r2SCAN+rVV10 run on otherwise hydrogen-terminated Si(001) 2x1 surface, reaction BH3(g) → BH2* + H* (dissociative adsorption; BH2 goes to the Ge atom and H to the Si atom) at the two atoms of one dimer (bare Si and bare Ge), 2.36 nm² surface cell finished: B-Ge distance at the transition state (a bond that the reaction forms) = 2.03 Å, H-Si distance at the transition state (a bond that the reaction forms) = 1.52 Å, B-H distance at the transition state (a bond that the reaction breaks) = 1.86 Å, lower bound on the transition state's imaginary frequency = 353 cm-1